Calculated properties

a-SiO2 with a surface Si-CH3 concentration of 4.1 × 10¹⁴ cm⁻², etch step (*O)3Si(CH3) + HF(g) + NH3(g) → (*O)2SiF(CH3) + *OH + NH3(g) (HF breaking the Si-O back bond, with NH3 as the proton's relay), reaction site: Si, initial bonds to O: 1.61, 1.64 and 1.66 Å, to C: 1.84 Å, bond broken: 1.66 Å, cell area: 1.45 nm²; rev-vdW-DF2//r²SCAN+rVV10 (remark: not checked against measurements; one patch of a glass that a learned potential made; one site of one small amorphous model); simultaneous adsorption energy of both reactant molecules (below zero when bound) -1.20 eV; ΔE_rxn (separated reactants → separated products, best site found) -1.82 eV
the aqueous equilibrium [Zn(CH2N5)(H2O)5]⁺ + CH2N5⁻ ⇌ [Zn(CH2N5)2(H2O)4] + H2O, ligand, in any protonation state: 5-aminotetrazolate; PBE0-D3(BJ)/SMD//B3LYP-D4 with no outer waters (remark: the same calculation in ωB97M-V/SMD missed its lab check; the method's mean absolute error on like measurements is 8.8 log units); log10 of the complex formation constant at 25 °C 5.4
hexagonal lanthanum oxide, V_O–V_O, charge -3, spin 3/2, on the O site with 4 La at a mean 2.39 Å and the O site with 4 La at a mean 2.39 Å, about C2h symmetry, nucleus: O with 4 La at 2.34 to 2.44 Å, 4.65 Å from the atom with the most spin, mean of 4 alike; r²SCAN on HSE06 geometries (remark: the ground state is unsure; in a test radical the isotropic part was over 25% off the all-electron value); isotropic part of the ¹⁷O hyperfine tensor -0.71 MHz; anisotropic part b of the ¹⁷O hyperfine interaction (A∥ = a_iso + 2b) -0.55 MHz
gaseous ZrCl2(NEtMe)⁻, singlet, anion of: dichloro(ethylmethylamido)zirconium; ωB97X-D3(BJ); ZPE 3.043 eV
the gas-phase dissociation ScOBr⁺ → ScBr + O⁺; ωB97M-V//ωB97X-D3(BJ) (remark: not checked against measurements; a ground state's spin is unsure); dissociation energy D_0 11.34 eV
Sc-doped wurtzite AlN with Sc on 33.3% of cation sites, filling adjacent (0001) planes one after another, unstressed, Al32Sc16N48 simulation cell, collective (uniform) polarization switching through a layered hexagonal intermediate structure; LDA; spontaneous polarisation along c, taken as half the switched charge 119.3 μC/cm2
one tin atom adsorbed on a graphene sheet; r²SCAN+rVV10; nearest-neighbour distance to C at the saddle point for the most facile hop 2.85 Å; adatom z coordinate at the saddle point of the easiest hop, with the clean surface's topmost atom at z = 0 2.82 Å; Bader charge at the saddle point of the lowest-barrier hop 0.13 e; absolute value of the Hirshfeld-projected spin moment on the adatom, easiest-hop TS 1.60 Bohr magnetons
an adatom of Cl on free-standing monolayer MoSi2N4; r²SCAN+rVV10; stable charge state at midgap Fermi level -1 e
gas-phase dissociative electron attachment e⁻ + TaMeCl → TaMe + Cl⁻; B2GP-PLYP-D3(BJ)//ωB97X-D3(BJ) (remark: not checked against measurements; a ground state's spin is unsure); 0 K thermochemical threshold energy 1.28 eV
amorphous phase of In-Ga-Zn-O with 4:2:3 cation stoichiometry, In atom (with a share of the trapped electrons; neighbours O at 2.15, 2.16, 2.16, 2.27 and 2.52 Å; nearest metal In at 3.09 Å; 1.73 Å from the defect) at an O vacancy (charge 0; the missing O was bonded to 3 In and 1 Zn; nearest metals In at 1.7 Å, In at 2.1 Å, Zn at 2.4 Å, In at 2.7 Å and Zn at 3.1 Å); r2SCAN (remark: a learned potential made the glass; it may ionize in a larger cell); s-electron gain inside the atomic sphere vs. the same atom with no defect 0.09
free pair of neutral calcium and antimony atoms, lowest-lying state found, measured from the free-atom dissociation limit; scalar-relativistic PBE0 (remark: not checked against measurements); interatomic potential at 0.25 Å 10495.0 eV; interatomic potential at 0.3 Å 6880.6 eV; interatomic potential at 0.35 Å 4639.9 eV; interatomic potential at 0.4 Å 3259.5 eV; interatomic potential at 0.45 Å 2368.9 eV; interatomic potential at 0.5 Å 1774.1 eV
amorphous InGaZnO4 of low density (4.75 g/cm³), O atom (bonded to 1 In and 3 Zn; 3.19 Å from the defect) at an O vacancy holding one H (charge -1; as H on metal; the missing O was bonded to 2 In and 1 Ga; nearest metals Ga at 1.9 Å, In at 2.0 Å, In at 2.2 Å, Zn at 3.3 Å and Zn at 3.4 Å); LAK on r²SCAN geometries (remark: such values missed their lab check; a learned potential made the glass; the structure isn't a minimum in HSE06; metals trap two of the electrons, and in HSE06 such forms are almost never as stable as charge +1); oxygen-17 quadrupolar coupling C_Q 2.75 MHz